Computed values

[DFT-HSE06] 4H-carborundum (space group P63mc, hexagonal), P diffusing interstitially, path: the lowest for long-range travel within one plane, charge -1 (remark: not checked against measurements): migration barrier = 1.31 eV
[DD-r2SCAN] monoclinic hafnium(IV) oxide (space group P21/c, monoclinic), As_Hf defect, net spin 1 μB at charge -2 and 0 μB at charge -3 (remark: one charge is never the lowest (negative U); the same atoms are lower as another defect; the host also self-traps holes; such values missed their lab check): emission width at 0 K (hole capture at charge -3) = 0.50 eV
[DD-RSH-CAM] YAl3N4 (space group Cm, monoclinic), Fe_Y defect, an ordered alloy (remark: less sure for a partly filled d or f shell; this method missed its lab check): transition level above valence band (+1/0) = 0.80 eV, transition level below conduction band (+1/0) = 3.47 eV, transition level above valence band (0/-1) = 3.65 eV, transition level below conduction band (0/-1) = 0.62 eV
[r2SCAN+rVV10] OH-terminated a-MoO3 (4.1 OH/nm²) as a model for molybdenum native oxide, reaction C6H11O* + H* → C6H12O at a full inhibitor layer of 3-hexyne (bound by hexyne + H* → C6H11*; 2.7 per nm²), 1.46 nm² cell (remark: one patch of a glass that a learned potential made; the reference surface relaxed to a lower form): H-O distance at the transition state (a bond that the reaction forms) = 1.18 Å, O-H distance at the transition state (a bond that the reaction breaks) = 1.28 Å, O-Mo distance at the transition state (a bond that the reaction breaks) = 2.04 Å, lower bound on the transition state's imaginary frequency = 1306 cm-1, zero-point correction to the activation barrier = -0.12 eV
[transition-state theory on HSE06-D3(BJ)//r2SCAN+rVV10] hydroxylated wurtzite ZnO(0001), with 5.6 bridging OH per nm², reaction O-GaMe2* + H2O → O-GaMe(OH)* + CH4 (co-reactant's ligand exchange; following O-H* + GaMe3 → O-GaMe2* + CH4; the grafted Ga is bonded to one O and one OH of the surface), 1.08 nm² cell (remark: r2SCAN+rVV10 missed its lab check on barriers; the barrier may be largely the molecule's release from another site; the polar slab has an unscreened field): log10 of the rate of crossing the barrier in s⁻¹ (from the gas at 1 Torr, per free site, 300 °C) = 0.5, log10 of the rate of crossing the barrier in s⁻¹ (from the gas at 1 Torr, per free site, 400 °C) = 0.6, log10 of the rate constant of crossing the barrier in s⁻¹ (from the adsorbed state, 100 °C) = -4.0, log10 of the rate constant of crossing the barrier in s⁻¹ (from the adsorbed state, 200 °C) = -0.4, log10 of the rate constant of crossing the barrier in s⁻¹ (from the adsorbed state, 300 °C) = 1.9, log10 of the rate constant of crossing the barrier in s⁻¹ (from the adsorbed state, 400 °C) = 3.6
[PBE0-D4//rev-vdW-DF2] solid In(CH2tBu)(acac)(Me) (CH2tBu has SMILES CC(C)(C)[CH2-]), molecular crystal, space group P21/c, 4 formula units per primitive cell (remark: the same calculation in rev-vdW-DF2 missed its lab check on differences between like compounds; melting and decomposition are ignored; this method overstates metal-organics' vapor pressures, on average over tenfold): log10 of the vapor pressure in Pa (25 °C) = 1.8, log10 of the vapor pressure in Pa (75 °C) = 4.1, log10 of the vapor pressure in Pa (125 °C) = 5.8, sublimation temperature at a vapor pressure of 1 Torr = 304 K
[DFT-r2SCAN] Ta at the symmetric tilt GB in hcp Ru with boundary plane (11-24) and tilt axis [1-100], substituting for Ru, 3.1 solute atoms per nm²: shortest Ta-Ru distance = 2.76 Å, Bader charge of the Ta solute = 1.37 e, expansion normal to the boundary, relative to the clean one = 0.10 Å
[optB88-vdW//rev-vdW-DF2] CO* dissociation to C* and O* on Mo(110) at a precoverage of 7.1 CO nm⁻², 1.12 nm² cell (remark: the same calculation in rev-vdW-DF2 missed its lab check on clean surfaces' barriers; the barrier may be too high, as the path starts above the reactants' lowest state): activation barrier from the adsorbed reactant = 1.24 eV, energy of the transition state less that on the clean surface, both relative to the gas = 0.68 eV